DFT results

We ran DFT-r2SCAN on SrNb2O4 in No. 57 and found that its shallow-acceptor binding energy (hydrogenic effective-mass model) is 70.3 meV, its acceptor Bohr radius is 8.6 Å and its effective static dielectric constant seen by a point charge is 12.2.

When Ag2BeSiS4 in No. 82 is calculated with DFT-r2SCAN, the shallow-acceptor binding energy (hydrogenic effective-mass model) is 225.4 meV, the acceptor Bohr radius is 3.9 Å, the ionisation energy of a hydrogen-like donor is 54.8 meV, the donor Bohr radius is 15.6 Å and the effective static dielectric constant seen by a point charge is 8.4.